{"compound": "Sr9Cu2Zn4O14", "space_group": "C2/m", "system": "Cu vacancy", "method": "r²SCAN with HSE06 band edges", "zero phonon line (electron capture at charge 0) [eV]": 2.72, "relaxation energy (electron capture at charge 0) [eV]": 0.80, "mean phonon energy (electron capture at charge 0) [meV]": 42, "lower bound on the Huang Rhys factor (electron capture at charge 0)": 19.2, "classical barrier to nonradiative capture (electron capture at charge 0) [eV]": 1.14, "emission peak if radiative (electron capture at charge 0) [eV]": 1.91}
{"compound": "Ba2GeS4", "space_group": "Pnma", "system": "Fe_Ge", "method": "r²SCAN+rVV10 with HSE06 band edges", "remark": "The perfect crystal gains by a distortion that a defect or a carrier set off in another calculation, so it is probably unstable at 0 K, and these numbers are for the undistorted form", "unpaired electrons (charge +2)": 2, "unpaired electrons (charge +1)": 3, "unpaired electrons (charge 0)": 4, "unpaired electrons (charge -1)": 5, "unpaired electrons (charge -2)": 4}